{"compound": "PtSnMoS6", "space_group": "P312, trigonal", "system": "2D sheet, 3-layer slab", "method": "HLE17", "remark": "doubtful: the cells may differ in a second way, such as a distortion that only some of them made, so their differences needn't come from the stated change", "IP [eV]": 7.26}
{"compound": "KHBr2", "space_group": "I4/mcm", "system": "(100) surface, 7.3 Å film", "method": "HSE06", "IP [eV]": 7.62}
{"compound": "NiTi2O5(001) surface", "space_group": "Cmcm, orthorhombic", "system": "d_slab = 9.8 Å", "method": "EV93", "IP [eV]": 4.25}
{"compound": "TiMnS4", "space_group": "P2/m, monoclinic", "system": "2D sheet, 2-layer slab", "method": "HSE06", "IP [eV]": 6.00}
{"compound": "MgCd2STe2(11-20) surface", "space_group": "P3m1, trigonal", "system": "d_slab = 6.6 Å", "method": "HSEsol", "IP [eV]": 6.14}
{"compound": "HfPt3S8", "space_group": "C2/m, monoclinic", "system": "2D sheet, layer number N = 1", "method": "TASK", "IP [eV]": 6.54}
{"compound": "In5GaAs2Sb4(100) surface", "space_group": "C2, monoclinic", "system": "d_slab = 6.7 Å", "method": "HSE06", "IP [eV]": 5.07}
{"compound": "Zn2PAt(110) surface", "space_group": "I-42d, tetragonal", "system": "d_slab = 6.3 Å", "method": "HSE06", "IP [eV]": 6.49}